Simulation summary

| crystal | symmetry | system | method | remark | result |
|---|---|---|---|---|---|
| MnIrBa₂O₆ | Fm-3m | neutral V(Ir), 40-site supercell | r²SCAN | - | largest atomic spin magnetic moment 3.514 μ_B |
| D03 GaFe₃ | - | Zr(Fe) (next to 8 Fe), 1-in-24 replacement | r2SCAN+rVV10 | doubtful: it includes the strain energy of another functional's geometry | substitution energy 0.59 eV |
| NiScF₅ | C2/c | neutral Fᵢ, 28-atom supercell, referenced to the pure elements | r2SCAN+rVV10 | not the ground state; doubtful: it includes the strain energy of another functional's geometry | formation energy -0.83 eV |
| GaZnTiZr | I-4m2 | (100) surface plane, thickness t = 4.1 Å | LDA | - | calculated energy band gap 0.00 eV |
| ordered Ba₀.₅Sr₀.₅AgZn | P-3m1 | - | GGA-PBEsol | - | density of states N(E) averaged over approximately EF ± 0.4 eV 0.650 states/eV per atom |
| ordered AlAs₀.₆Sb₀.₄ | R3m | Ge(As) (site 1 of 3), 1-in-21 replacement | HSE | doubtful | substitution energy 1.88 eV |
| Sc₃SbSe₂ | C2/c | (010) surface plane, thickness t = 5.9 Å | GGA-PBEsol | - | density of states N(E) averaged over approximately EF ± 0.2 eV 0.476 states/eV per atom |
| Ga₂Pt₂Ba | P4/nmm | neutral V(Ba), 30-atom supercell, referenced to the pure elements | PET-MAD-S 1.6 (machine-learned potential) | - | formation energy 3.63 eV |
| delafossite silver aluminum oxide | R-3m | Cr(Ag), with 14.3% chromium | GGA-PBEsol | - | total spin moment per cell 5 μ_B; largest atomic spin magnetic moment 3.323 μ_B |
| RhRb₄O₄ | C2/m | - | SCAN | - | net spin moment 0.33 μB/atom |
| In7N2P3As2 | Cm | - | MACE-MPA-0 (machine-learned potential) | - | heat of formation -0.07 eV atom⁻¹ |
| GaZr₄C₂P | P-6m2 | Zn(Ga), 1-in-4 replacement | r²SCAN | - | substitution energy 1.02 eV |
| chalcopyrite silver aluminium telluride | - | Mo(Ag), 1-in-8 replacement | GGA-PBEsol | - | total spin moment per cell 5 μ_B; largest atomic spin magnetic moment 3.175 μ_B |
| W2Te3S | Cm | - | r2SCAN+rVV10 | - | volumetric mass density 9.036 g/cm³; ⟨dNN⟩ 2.564 Å; unit-cell edge length a 28.67 Å; unit-cell parameter b 3.441 Å; c lattice constant 5.946 Å; conventional-cell β 101.2 degrees |
| H2PbAlO2F3 | P-1 | neutral F vacancy (next to 1 Al), 36-atom cell, from the pure elements | SevenNet-l3i5 (machine-learned potential) | - | formation energy 5.16 eV |
| Y₂SSe₂ | Immm | (010) surface plane, thickness t = 8.4 Å | HSE | - | ionisation energy 5.92 eV |